Simulation summary

At the r2SCAN+U+rVV10 level, cesium chromium tribromide (CsCrBr3) (space group C2/c) shows a molecular-field ordering temperature of 114 K, a Θ_CW of -120 K, a width of the magnon spectrum of 14 meV and a maximum spin-wave velocity of 7.0 km s⁻¹.

According to DFT (r2SCAN), NbNi4Ru intermetallic (space group F-43m) has a niobium 4d occupation number per atom of 4.3, a niobium 4d band centre (filled states only, Fermi level at zero) of -2.78 eV, a nickel 3d occupation number per atom of 8.8, a nickel 3d band centre (filled states only, Fermi level at zero) of -2.27 eV, a ruthenium 4d occupation number per atom of 7.4 and a ruthenium 4d band centre (filled states only, Fermi level at zero) of -2.35 eV.